First-principles data

[r2SCAN meta-GGA] EuO₃H₃ (No. 176): calculated density = 5.28 g/cm³, ΔE vs. competing phases = -10 meV/atom, cohesive energy per atom = 4.36 eV per atom [experiment: density 5.37 g/cm³]
[r2SCAN+rVV10] CrCuP₂Se₆ (No. 5): calculated density = 4.88 g/cm³, ΔE vs. competing phases = -18 meV/atom, cohesive energy per atom = 3.45 eV per atom
[r2SCAN meta-GGA] Mn3SiN4 (I-42m): calculated density = 4.77 g/cm³, cohesive energy per atom = 4.90 eV per atom, total density of states (TDOS) at E_F = 0.248 per eV per atom
[r2SCAN meta-GGA] Au₃KSe₂ (No. 164): magnetic moment = 0.00 μB per atom